HSE06 predicts that substitutional Mo in Si (energetically preferred configuration in each charge state) has a lowest of the three principal elastic dipole components, charge -1, Fermi level pinned to the VBM (positive = lattice dilation) of 2.0 eV, an intermediate principal component of the defect elastic dipole in charge state -1, Fermi energy at the valence-band maximum, positive for a defect that expands the host of 2.0 eV and a P_1 in the -1 charge state for E_F = E_v (elastic dipole principal values ordered P_1 ≥ P_2 ≥ P_3, positive for dilatation of the crystal) of 4.1 eV.